Simulation summary

1. naquite (FeSi), (2 0 1) surface: DFT (r2SCAN) surface energy 2.13 J/m2
2. Y$_{4}$Au$_{3}$Ge (Pmm2): DFT (r2SCAN) root-mean-square Fermi velocity 4.07 10⁵ m/s, plasma frequency along a 4.15 eV, plasma frequency along b 2.79 eV, plasma frequency along c 1.18 eV
3. Pd$_{2}$Zn (I4/mmm): DFT (r2SCAN) net magnetic moment 0.00 μB/atom
4. AgV$_{2}$O$_{6}$ (P-1), temperature: 300: Boltzmann equation in the hybrid HSE06 (remark: without scattering by spins) mean lattice thermal conductivity at 300 K by the Boltzmann equation in HSE06 3.88 W/(m K), lattice thermal conductivity in its worst direction at 300 K by the Boltzmann equation in HSE06 1.93 W/(m K), ratio of the best direction's lattice thermal conductivity to the worst's at 300 K by the Boltzmann equation in HSE06 3.07
5. RaV13O18 (P1): r2SCAN+U net magnetic moment 0.00 μB/atom
6. YMoB4 (Pbam): strained cells' stresses (r2SCAN) longitudinal modulus, as AMSET was given it 487 GPa
7. chalcopyrite-type BeSiP$_{2}$: hybrid DFT (HSE06) theoretical band gap 1.87 eV
8. BaNb$_{7}$O$_{9}$ (P4/mmm): DFT (PBEsol) bulk modulus 218 GPa